DFT results

Within PBEsol on r²SCAN+rVV10 geometries, a rutile-type TiO₂–ZrO₂ superlattice with (100) interfaces (3 and 1 cation planes in turn, stress-free, space group P2, the ideal rutile cell's axes) (remark: this method missed its lab check) is found to have a high-frequency dielectric constant along a of 6.59, an ε_∞ along b of 6.65 and an ε_∞ (E ∥ c) of 7.36. Within r2SCAN meta-GGA, the W-decorated (11-22)[1-100] symmetric tilt grain boundary in hcp Ru (substituting for Ru, 1.06 solute atoms per nm²) is found to have a nearest-neighbor W-Ru distance (shortest) of 2.66 angstrom, a Bader-analysis charge state of the tungsten solute (negative = electrons gained) of 0.89 e and a segregation-induced normal expansion of the grain boundary, relative to the undecorated boundary of 0.01 angstrom. Within r2SCAN meta-GGA, tetragonal (P42/nmc) ZrO2 with Gd on 6.25% of the cation sites, Ti on 3.12% of the cation sites and compensating vacancies on 1.56% of the O sites (stress-free, one quasi-random Zr29Gd2TiO63 cell) (remark: not checked against measurements) is found to have a one third of the trace of the optical dielectric tensor of 5.04. An O atom (bonded to 3 In and 1 Zn; 3.39 Å from the defect) at an O vacancy holding one H (charge +1; as H on metal; the missing O was bonded to 2 In and 2 Ga; nearest metals Ga at 2.1 Å, In at 2.2 Å, In at 2.2 Å, Ga at 2.4 Å and In at 3.5 Å) in amorphous In-Ga-Zn oxide (In:Ga:Zn = 3:2:1) was studied in LAK on r²SCAN geometries (remark: such values missed their lab check; a learned potential made the glass), where its nuclear quadrupole coupling constant C_Q of ¹⁷O equals 3.56 MHz. Within r2SCAN meta-GGA, an O atom (bonded to 1 Ga and 2 Zn; 3.49 Å from the defect) at an O vacancy (charge 0; the missing O was bonded to 1 In, 2 Ga and 1 Zn; nearest metals Ga at 1.6 Å, In at 1.6 Å, Zn at 1.9 Å, Ga at 3.2 Å and Ga at 3.2 Å) in amorphous oxide with a metal composition of In:Ga:Zn = 1:2:1 (remark: not checked against measurements; a learned potential made the glass; includes a lasting rearrangement of the glass; with the core hole its sign may differ) is found to have an initial-state ΔBE(O 1s) vs. the O mean in the defect-free film of -0.20 eV and an initial-state ΔBE(O 1s) vs. the same atom without the defect of 0.16 eV. the oxidation of the Si–Ge bond in the SiGe cluster model SiH(GeH₃)₂-GeH₃ by HO₂⁻ in water (3 further explicit waters, etchant at 1 mol/L, multistep oxidation) was studied in r²SCAN-D4/SMD//B3LYP-D4 (remark: this method missed its lab check), where its reactant-complex free energy at 25 °C, referenced to the free reactants equals 22.9 kJ mol⁻¹, its Gibbs free energy change at 25 °C from the separated reactants to transition state 1 (Si-O bond-forming step) equals 35.0 kJ mol⁻¹, its ΔG of the adduct intermediate with respect to the separate reactants at 25 °C equals 16.1 kJ mol⁻¹, its TS2 free energy at 25 °C referenced to infinitely separated reactants (Ge-O bond making, Si-Ge and O-O bond breaking) equals 20.7 kJ mol⁻¹ and its Gibbs free energy change from the separated reactants to the product complex at 25 °C equals -400.9 kJ mol⁻¹. an M-phase (P21/c) Hf₀.₅Zr₀.₅O₂ (101) film with 5 layers of metal ions and vacuum on both sides (Hf and Zr in alternate planes, bare) was studied in r²SCAN+rVV10 (remark: not checked against measurements), where its ⟨q_Bader⟩ of cations in cation layer 1 (numbered from the higher-E_vac side) equals 2.57 e, its ⟨q_Bader⟩ of cations in cation layer 2 (numbered from the higher-E_vac side) equals 2.64 e, its ⟨q_Bader⟩ of cations in cation layer 3 (numbered from the higher-E_vac side) equals 2.66 e, its ⟨q_Bader⟩ of cations in cation layer 4 (numbered from the higher-E_vac side) equals 2.65 e and its ⟨q_Bader⟩ of cations in cation layer 5 (numbered from the higher-E_vac side) equals 2.56 e. the aqueous conversion of [WO2(C2O4)(OH)(H2O)]⁻ (distorted octahedral, singlet, ligand bound by 2 carboxyl O) to [WO2(C2O4)(OH)]⁻ (trigonal bipyramidal, singlet, ligand bound by 2 carboxyl O) (balanced by liquid water; ligand, in any protonation state: oxalate) was studied in LC-ωPBE-D3(BJ)/SMD//B3LYP-D4 with no outer waters (remark: not checked against measurements), where its standard free energy change ΔG° at 25 °C equals 6.0 kJ mol⁻¹. Within DD-r²SCAN, the point defect Re_Zr in baddeleyite (zirconium(IV) oxide) (net spin 2 μB at charge +1 and 3 μB at charge 0) (remark: a lower electronic state was found; the host also self-traps holes; such values missed their lab check) is found to have a PL band width W(0 K) for hole capture by the 0 state of 0.46 eV. The point defect Cᵢ in 4H-carborundum (4H polytype, charge +1, spin 1/2, about C1 symmetry, nucleus: Si with 4 C at 1.82 to 1.87 Å, 1.82 Å from the atom with the most spin) was studied in DD-PBE0 on HSE06 geometries (remark: the isotropic part lacks core polarization), where its ²⁹Si a_iso equals -28.4 MHz and its ²⁹Si anisotropic hyperfine parameter b (with A∥ = a + 2b) equals -3.96 MHz. the splitting of the silicon model compound Si(OH)₃-SiH₃ at the Si-Si bond by the F⁻ anion in water (no further explicit waters, etchant at 1 mol/L, associative path) was studied in PBE0-D3(BJ)/SMD//B3LYP-D4 (remark: this method missed its lab check; with so few waters the separated reactants lie too high, so the etchant seems too reactive), where its maximum Gibbs energy rise from the reactants or any minimum to a later transition state at 25 °C equals 27.4 kJ mol⁻¹ and its base-10 logarithm of the per-bond Eyring rate in s⁻¹ at 25 °C and an etchant concentration of 1 mol L⁻¹ equals 8.0. Bis(ethylcyclopentadienyl)ruthenium adsorbed on a full inhibitor layer of pivalic acid (bound by tBuCOOH + NH2* → C5H9O2* + NH3; 3.4 per nm²) on amorphous Si₃N₄ with 4.3 NH₂ and 4.3 NH per 100 Å² of surface (1.16 nm² cell, gas at 10 Pa) was studied in transition-state theory on optB88-vdW//r²SCAN+rVV10 (remark: not checked against measurements; one patch of a glass that a learned potential made; the slab has a lower form; with estimated vibrations), where its log10 of the fractional coverage of physisorbed or chemisorbed intact molecules in equilibrium with the gas at 250 °C, not counting reactions equals -7.0.